Simulation summary

CuCoAs2O7 [P1] by r2SCAN+U and HSE06 (remark: signs depend on the cell's orientation) -> piezoelectric strain coefficient (d31) -1.6 pC/N, piezoelectric strain coefficient (d32) 0.2 pC/N, piezoelectric strain coefficient (d33) 1.0 pC/N, piezoelectric strain coefficient (d34) 4.4 pC/N, piezoelectric strain coefficient (d35) -4.2 pC/N, piezoelectric strain coefficient (d36) -2.8 pC/N
Sr2MgAu4Al3 [P-4m2] by r²SCAN -> resistivity rise at 300 K 0.35 % per K, resistivity at 77 K 6.9 μΩ cm, resistivity of 8nm wire along best of three axes at 300 K 43 μΩ cm, current weighted mean free path at 300 K 4.6 nm, Drude lifetime at 300 K 6.4 fs, electronic thermal conductivity by Wiedemann Franz at 300 K 22 W/(m K)
gadolinium oxybromide (GdOBr) [P4/nmm], at 300 kelvin by r2SCAN+rVV10 -> frequency below which heat is carried in 100 nm grains (50%) 80 cm-1, frequency below which heat is carried in 100 nm grains (90%) 413 cm-1
GdPdBi [F-43m], at 600 kelvin by r2SCAN+rVV10 -> frequency below which heat is carried (50%) 52 cm-1, frequency below which heat is carried (90%) 107 cm-1
Sr2ScGaS5 [Cmc2_1] by r²SCAN (remark: signs depend on the cell's orientation) -> Pockels coefficient (r42) -1.58 pm/V, Pockels coefficient (r23) -1.31 pm/V, Pockels coefficient (r13) 1.21 pm/V, Pockels coefficient (r51) 1.07 pm/V, Pockels coefficient (r33) -0.92 pm/V
BiNF3 [C2/c] by r2SCAN+rVV10 -> energy above hull 121 meV/atom, cohesive energy 4.03 eV/atom, density 5.85 g/cm³, formation energy with spin-orbit coupling -1.914 eV/atom
germanium monosulfide (GeS) [P4/nmm] by r2SCAN+rVV10 (remark: has imaginary modes; without LO-TO splitting) -> highest zone-center phonon 260 cm-1
Cu2Al2Se3S [C2] by r²SCAN (remark: signs depend on the cell's orientation) -> piezoelectric strain coefficient (d14) 0.1 pC/N, piezoelectric strain coefficient (d16) -0.9 pC/N, piezoelectric strain coefficient (d21) -0.9 pC/N, piezoelectric strain coefficient (d22) 0.6 pC/N, piezoelectric strain coefficient (d23) 0.9 pC/N, piezoelectric strain coefficient (d25) 0.3 pC/N